Calculated properties

formula & space group & system & theory & remark & result \\
\hline
Ta₃CN₂ & #38 & (001)-plane biaxial strain: -1.5% & PBE & - & electronic density of states near the Fermi level (within about 0.2 eV) 0.216 states/eV per atom; elastic strain energy 10.30 meV per atom; average in-plane stress (tensile positive) -9.443 GPa \\
CdZrO2Br2 & P4mm & at 1 GPa & LDA & - & cell volume per atom 17 Å3/atom \\
InAl2PAs2 & I-4m2 & at 1 GPa & r2SCAN & - & cell volume per atom 23 Å3/atom \\
GeBi₂Sb₂Te₇ & #156 & - & PET-MAD-S 1.6 (machine-learned potential) & doubtful: it includes the strain energy of another functional's geometry & E_form -0.2 eV per atom \\
InB₇P₈ & #187 & - & GFN1-xTB (tight binding) & - & computed VBM–CBM gap 0.0 eV \\
BaCdAsF & #129 & uniaxially strained by +3% along [001] & rev-vdW-DF2 & - & electron effective mass 0.18 m_e \\
calcium gallium nitride CaGaN & #129 & (001)-plane biaxial strain: -1.6% & PBE & - & electronic density of states near the Fermi level (within about 0.2 eV) 0.145 states/eV per atom \\
iron cobalt nickel boride Fe₂CoNiB₄ & #6 & - & revTPSS & - & magnetic moment 0.2 μ_B/atom \\